DFT results

| compound | space group | method | ΔEf [eV per atom] |
|---|---|---|---|
| NaPbP2Se6 | Pc | DFT (r2SCAN) | -0.4 |
| Suzuki phase Na₆MnCl₈ | - | DFT (PBE) | -1.7 |